Computed values

MACE-MPA-0 (machine-learned potential) run on Ti3Co3Ge2Si (P-62m), +0.5% biaxial strain in the (0001) plane finished: atomic volume = 13.5 Å³ per atom